1. near-interface Si dangling-bond defect backed by one N and two C at nitrided SiO2 on 4H-SiC(11-20), 0.6 Å into the 4H-SiC from interface 1, total charge 0, reaction: Si• + HCl → Si-Cl + H: r²SCAN (remark: one path at one site in one model; the start is hardly a minimum; the reactants have a lower arrangement; not checked against measurements) activation barrier in the forward direction 0.00 eV